Computed values

Formula	Space group	System	Method	Remark	Surface energy [J/m²]
TiTa3N4	P-6m2	(21-30) facet	DFT-PBEsol	-	2.89
calcite-type gallium borate	-	(01-18) facet	DFT-r2SCAN	-	1.15
TaW2Si6	I4/mmm	(112) facet	DFT-r2SCAN	-	2.54
sulvanite-type copper tantalum telluride	-	(100) facet	DFT-r2SCAN	-	0.40
InGaAl3BiSb4	R3m	(0001) facet	r2SCAN+rVV10	may be polar	0.82
Cd3Zn5Br16	C2	(12-1) surface	r2SCAN+rVV10	-	0.24
BiP (bismuth phosphide)	C2/m	(10-1) facet	DFT-PBEsol	-	0.19
Fe3Ni	Pm-3n	(321) surface	DFT-r2SCAN	-	2.35